A V(C)⁰ center (site 3 of 3) in C3 Si5 [P1] (32-atom cell) was studied in GGA-PBEsol (remark: doubtful: it relaxed to a cell whose proportions differ from the given one's by over 8%), where its density of electronic states g(E) within roughly 0.4 eV on either side of the Fermi level equals 0.136 states/eV per atom. A Bi(Mo) center in Mo1 S4 Zr1 [P6̄m2] (1 in 4) was studied in MS2 (remark: doubtful: it includes the strain energy of another functional's geometry), where its ΔE_sub equals 3.49 eV. Within PBE+D3(BJ), a V(Te)⁰ center (site 4 of 6) in Bi1 Sb3 Te6 [P1] (30-atom cell) is found to have an average outward breathing displacement of the defect's nearest neighbours of -0.158 Å and a maximum atomic displacement in the host lattice of 0.523 Å. Within GGA-PBE, the (001) surface of alpha-WSi₂ (7.8 Å film) is found to have a work function Φ of 4.51 eV. In the lab, WSi2 (I4/mmm) shows a work function of 4.7 eV (300 K).